formula & space group & case & theory & result \\
\hline
In$_{2}$PdNi & P4/mmm, #123 & - & AM05 & B$_{0}$ 137 GPa \\
SbSe5 & P2/m & - & PET-OMAD-S (machine-learned potential) & V/N 24 Å^3/atom \\
BaSr$_{2}$CaSe$_{4}$ & P2/m, #10 & constrained to the BaSr$_{2}$CaTe$_{4}$ lattice & DFT (r2SCAN) & mean distance to the closest neighbouring atom 3.337 Å; average distance from the Se site to its 6 nearest neighbors 3.365 Å \\
ordered Ba$_{2}$Mg$_{0.5}$Zn$_{0.5}$ & P4/mmm, #123 & - & SevenNet-0 (machine-learned potential) & formation energy from the elements -0.1 eV per atom \\
YZrIn & I4mm, #107 & - & N12 & density of states within about 0.2 eV of the Fermi energy 0.809 states/eV per atom; average Fermi velocity 3.361 10⁵ m/s \\
Mg$_{2}$PbSnTe$_{4}$ & P2/m, #10 & - & M08-HX & theoretical lowest direct bandgap 2.572 eV \\
Na2AcYSe4 & P2/m & - & SevenNet-0 (machine-learned potential) & B$_{0}$ 34 GPa \\
Zr$_{2}$RuVN$_{4}$ & P3m1, #156 & constrained to the Zr$_{2}$NbVN$_{4}$ lattice & hybrid DFT (HSE06) & density of states within about 0.2 eV of the Fermi energy 0.485 states/eV per atom \\